Computed values

## HfNi2Si2 in I4/mmm
revTPSS results
remark: doubtful: it includes the strain energy of another functional's geometry
energy of formation: -0.84 eV per atom

## W4La2SiGe3C2 in I4mm, -1.6% uniaxial strain parallel to [110]
r²SCAN results
lowest optical phonon at the zone centre (negative if imaginary): 74.75 cm⁻¹

## Hg3PbTeSe3 in Cm
r²SCAN results
energy of formation: -0.28 eV per atom

## Lu4PAsBiSb in P2/m, on the lattice of Sc4PAsBiSb
rev-vdW-DF2 results
density of states within about 0.2 eV of the Fermi level: 0.182 states/eV per atom

## ZnCdSSe in P3m1, under biaxial strain of -0.8% in the (0001) plane
r²SCAN results
remark: without LO-TO splitting
top optical phonon: 332 cm⁻¹

## ZnCd2 in C2/m
GGA-PBEsol results
density: 8.406 g/cm³
mean distance to the nearest neighbour: 2.729 Å
lattice constant a: 4.364 Å
lattice constant b: 4.089 Å
lattice constant c: 6.491 Å
β of the conventional cell: 98.14 °

## AlAuPt2 in P4/mmm
MACE-MPA-0 (machine-learned potential) results
volume: 15.6 Å³ per atom

## zinc-blende InSb in F-43m, +2.4% uniaxial strain parallel to [110]
r²SCAN results
lowest optical phonon at the zone centre (negative if imaginary): 169.0 cm⁻¹

## chalcopyrite AlCuTe2, under biaxial strain of -1.6% in the (001) plane
HSE results
lowest optical phonon at the zone centre (negative if imaginary): 57.99 cm⁻¹

## Pt2ScLaGe2 in P-3m1
GGA-PBEsol results
density of states within about 0.2 eV of the Fermi level: 0.376 states/eV per atom
shear modulus (Hill average): 55.95 GPa
Young's modulus (Hill average): 145.9 GPa
elastic constant C11: 247.9 GPa
elastic constant C12: 118.8 GPa
elastic constant C13: 66.36 GPa

## La4O4TeS in Cmmm
B3PW91 results
calculated band gap: 3.70 eV

## Ba6S5Te in C2/m, +4.5% shear strain between [001] and [010]
HSE results
calculated smallest direct gap: 2.902 eV

## Y2Zn in P4/mmm
GGA-PBEsol results
resistivity at 300 K: 82.8 μΩ cm

## Pt2HfSe5Te in Cm
r²SCAN+SOC results
remark: doubtful
mean electron mass: 0.83 electron masses

## Li2TeSeO6F2 in Cm
rVV10 results
remark: doubtful
hole mass (harmonic mean over directions): 5.633 m_e

## ZnHgS2 in Pmn2_1
GGA-PBEsol results
mean electron mass: 0.07 electron masses